{"formula": "adsorbate-free W(110)", "case": "surface W atom (bonded to 10 W, and to Ti and Br of the adsorbate; level with the adsorbate-free surface's top heavy atom; one of 4 alike) beside reacted TiBr4 (split into Br2Ti (on W) and 2 × Br (on W)), θ = 0.88 nm⁻²", "xc": "r2SCAN+rVV10", "remark": "other products may be lower", "shortest bond length W-W [Å]": 2.70, "longest bond length W-W [Å]": 3.20, "bond length W-Ti (to the adsorbate) [Å]": 2.64, "bond length W-Br (to the adsorbate) [Å]": 2.74}